Computed values

Within WC, MgNbCo$_{2}$ in Fm-3m is found to have a density of electronic states g(E) within roughly 0.2 eV on either side of the Fermi level of 0.631 states/eV per atom, a ⟨v$_{F}$⟩ of 2.851 10⁵ m/s, a spin polarization around the Fermi energy of 59.06 % and a largest local spin magnetic moment μ$_{spin}$ of 0.550 μ_B. PtMo2Se4Te2 in P-6m2 was studied in GGA-PBEsol, where its density of electronic states g(E) within roughly 0.2 eV on either side of the Fermi level equals 0.250 states/eV per atom. CuO$_{2}$ in R-3m was studied in LDA (VWN), where its density of electronic states g(E) within roughly 0.2 eV on either side of the Fermi level equals 0.908 states/eV per atom and its ⟨v$_{F}$⟩ equals 2.247 10⁵ m/s. TiCr$_{5}$Ga$_{2}$ in P-4m2 (+3% [100] uniaxial strain) was studied in HSE, where its density of electronic states g(E) within roughly 0.2 eV on either side of the Fermi level equals 0.373 states/eV per atom.